DFT results

Task: estimate the HSE03 result for the neutral oxygen interstitial (O_i) in intermetallic BaIr2 [P4332] (24-atom simulation cell).
Answer: density of states within about 0.4 eV of the Fermi energy 0.509 states/eV per atom